When Nb2SiP (P4mm) is calculated with PET-OMat-S (machine-learned potential), the elastic tensor component C$_{44}$ is 17.76 GPa, the ν (Hill average) is 0.336, the longitudinal sound speed in the polycrystalline material is 5.977 km s⁻¹, the S-wave velocity of the polycrystalline material is 2.972 km s⁻¹ and the θ$_{D}$ from elastic constants is 395.0 K.
We ran MACE-MPA-0 (machine-learned potential) on PdAuNiSn$_{2}$ (P3m1, No. 156) and found that its elastic tensor component C$_{44}$ is 14.92 GPa, its ν (Hill average) is 0.417, its longitudinal sound speed in the polycrystalline material is 3.430 km s⁻¹, its S-wave velocity of the polycrystalline material is 1.292 km s⁻¹ and its θ$_{D}$ from elastic constants is 164.0 K.
When SrHgSi (P63/mmc) is calculated with HSE12s, the elastic tensor component C$_{44}$ is 30.19 GPa, the ν (Hill average) is 0.210, the longitudinal sound speed in the polycrystalline material is 3.821 km s⁻¹, the S-wave velocity of the polycrystalline material is 2.316 km s⁻¹ and the θ$_{D}$ from elastic constants is 256.0 K.
When YCu$_{4}$Ga$_{2}$ (I4/mmm, No. 139) is calculated with PET-OMat-S (machine-learned potential), the elastic tensor component C$_{44}$ is 34.56 GPa, the ν (Hill average) is 0.318, the longitudinal sound speed in the polycrystalline material is 4.547 km s⁻¹, the S-wave velocity of the polycrystalline material is 2.351 km s⁻¹ and the θ$_{D}$ from elastic constants is 317.5 K.
When CdInAsS (R3m, No. 160) is calculated with DFT (LDA), the elastic tensor component C$_{44}$ is 20.35 GPa, the ν (Hill average) is 0.333, the longitudinal sound speed in the polycrystalline material is 4.196 km s⁻¹, the S-wave velocity of the polycrystalline material is 2.099 km s⁻¹ and the θ$_{D}$ from elastic constants is 238.0 K.
We ran PET-OMAD-S (machine-learned potential) on HfNbZnIn (P4mm, No. 99) and found that its elastic tensor component C$_{44}$ is 85.86 GPa, its ν (Hill average) is 0.319, its longitudinal sound speed in the polycrystalline material is 4.275 km s⁻¹, its S-wave velocity of the polycrystalline material is 2.203 km s⁻¹ and its θ$_{D}$ from elastic constants is 279.5 K.
When Hf$_{2}$MnRh (P4/mmm, No. 123) is calculated with SevenNet-l3i5 (machine-learned potential), the elastic tensor component C$_{44}$ is 11.58 GPa, the ν (Hill average) is 0.445, the longitudinal sound speed in the polycrystalline material is 3.720 km s⁻¹, the S-wave velocity of the polycrystalline material is 1.171 km s⁻¹ and the θ$_{D}$ from elastic constants is 154.6 K.
We ran PET-OMat-S (machine-learned potential) on TiZnSb (P4/nmm) and found that its elastic tensor component C$_{44}$ is 18.37 GPa and its ν (Hill average) is 0.331.
When HfRh$_{2}$Cu (P4/mmm, No. 123) is calculated with MACE-MPA-0 (machine-learned potential), the elastic tensor component C$_{44}$ is 111.1 GPa, the ν (Hill average) is 0.299, the longitudinal sound speed in the polycrystalline material is 5.221 km s⁻¹, the S-wave velocity of the polycrystalline material is 2.794 km s⁻¹ and the θ$_{D}$ from elastic constants is 377.7 K.
We ran PET-OMat-S (machine-learned potential) on Ti$_{4}$SnN$_{2}$O (P$\bar{6}$m2, No. 187) and found that its elastic tensor component C$_{44}$ is 105.1 GPa, its ν (Hill average) is 0.275, its longitudinal sound speed in the polycrystalline material is 7.076 km s⁻¹, its S-wave velocity of the polycrystalline material is 3.942 km s⁻¹ and its θ$_{D}$ from elastic constants is 568.7 K.
When K$_{2}$LiIrCl$_{6}$ (I4/m, No. 87) is calculated with PET-MAD-S 1.6 (machine-learned potential), the elastic tensor component C$_{44}$ is 8.34 GPa, the ν (Hill average) is 0.340, the longitudinal sound speed in the polycrystalline material is 3.493 km s⁻¹, the S-wave velocity of the polycrystalline material is 1.721 km s⁻¹ and the θ$_{D}$ from elastic constants is 201.3 K.
We ran SevenNet-0 (machine-learned potential) on CuGeAsTe (R3m, No. 160) and found that its elastic tensor component C$_{44}$ is 5.60 GPa, its ν (Hill average) is 0.462, its longitudinal sound speed in the polycrystalline material is 3.244 km s⁻¹, its S-wave velocity of the polycrystalline material is 0.865 km s⁻¹ and its θ$_{D}$ from elastic constants is 100.1 K.
We ran PET-OMAD-S (machine-learned potential) on InGa$_{3}$AlN$_{5}$ (R3m, No. 160) and found that its elastic tensor component C$_{44}$ is 72.44 GPa, its ν (Hill average) is 0.280, its calculated Vickers hardness (empirical relation) is 13.11 GPa, its longitudinal sound speed in the polycrystalline material is 6.986 km s⁻¹, its S-wave velocity of the polycrystalline material is 3.859 km s⁻¹ and its θ$_{D}$ from elastic constants is 559.4 K.
We ran MACE-MPA-0+D3(BJ) (machine-learned potential) on TiSn$_{2}$S$_{3}$Se$_{3}$ (R3, No. 146) and found that its elastic tensor component C$_{44}$ is 11.28 GPa and its ν (Hill average) is 0.246.
When Ti$_{2}$Pt (I4/mmm, No. 139) is calculated with EAM (force field), the elastic tensor component C$_{44}$ is 83.27 GPa, the ν (Hill average) is 0.408, the longitudinal sound speed in the polycrystalline material is 4.431 km s⁻¹, the S-wave velocity of the polycrystalline material is 1.750 km s⁻¹ and the θ$_{D}$ from elastic constants is 229.9 K.
When ZnCN$_{2}$ (R$\bar{3}$m, No. 166) is calculated with PET-OMat-S (machine-learned potential), the elastic tensor component C$_{44}$ is 13.30 GPa, the highest phonon frequency at q = 0 for the cell used in the calculation is 2055 cm^-1 and the ν (Hill average) is 0.357.
When MgLaGa$_{2}$ (P4/mmm, No. 123) is calculated with MACE-MPA-0 (machine-learned potential), the elastic tensor component C$_{44}$ is 38.67 GPa, the ν (Hill average) is 0.244, the longitudinal sound speed in the polycrystalline material is 4.157 km s⁻¹, the S-wave velocity of the polycrystalline material is 2.420 km s⁻¹ and the θ$_{D}$ from elastic constants is 278.0 K.
When HfNbCGa (P6$_{3}$mc, No. 186) is calculated with MACE-MPA-0 (machine-learned potential), the elastic tensor component C$_{44}$ is 104.9 GPa, the ν (Hill average) is 0.259, the longitudinal sound speed in the polycrystalline material is 5.293 km s⁻¹, the S-wave velocity of the polycrystalline material is 3.018 km s⁻¹ and the θ$_{D}$ from elastic constants is 399.6 K.
When BaLaCuSe$_{4}$ (I4mm, No. 107) is calculated with MACE-MPA-0 (machine-learned potential), the elastic tensor component C$_{44}$ is 23.42 GPa, the ν (Hill average) is 0.337, the longitudinal sound speed in the polycrystalline material is 3.736 km s⁻¹, the S-wave velocity of the polycrystalline material is 1.855 km s⁻¹ and the θ$_{D}$ from elastic constants is 210.3 K.
We ran DFT (LDA) on chalcopyrite ZnGeSb$_{2}$ and found that its elastic tensor component C$_{44}$ is 39.10 GPa, its ν (Hill average) is 0.265, its longitudinal sound speed in the polycrystalline material is 4.083 km s⁻¹, its S-wave velocity of the polycrystalline material is 2.310 km s⁻¹ and its θ$_{D}$ from elastic constants is 254.0 K.
When RuRh4Al5 (P4/m) is calculated with MACE-MPA-0 (machine-learned potential), the elastic tensor component C$_{44}$ is 124.7 GPa, the ν (Hill average) is 0.253, the longitudinal sound speed in the polycrystalline material is 6.799 km s⁻¹, the S-wave velocity of the polycrystalline material is 3.911 km s⁻¹ and the θ$_{D}$ from elastic constants is 543.0 K.
We ran PET-OMat-S (machine-learned potential) on TiNbSi2As2 (P4mm) and found that its elastic tensor component C$_{44}$ is 78.55 GPa, its ν (Hill average) is 0.234, its longitudinal sound speed in the polycrystalline material is 6.534 km s⁻¹, its S-wave velocity of the polycrystalline material is 3.851 km s⁻¹ and its θ$_{D}$ from elastic constants is 502.3 K.
We ran PET-MAD-S 1.6 (machine-learned potential) on RbNaBe2P2 (P4mm) and found that its elastic tensor component C$_{44}$ is 3.55 GPa, its ν (Hill average) is 0.280, its longitudinal sound speed in the polycrystalline material is 4.317 km s⁻¹, its S-wave velocity of the polycrystalline material is 2.385 km s⁻¹ and its θ$_{D}$ from elastic constants is 289.7 K.
When TaTi$_{2}$SiC$_{4}$ (P3m1, No. 156) is calculated with MACE-MPA-0 (machine-learned potential), the elastic tensor component C$_{44}$ is 50.32 GPa, the ν (Hill average) is 0.339, the longitudinal sound speed in the polycrystalline material is 6.523 km s⁻¹, the S-wave velocity of the polycrystalline material is 3.221 km s⁻¹ and the θ$_{D}$ from elastic constants is 460.9 K.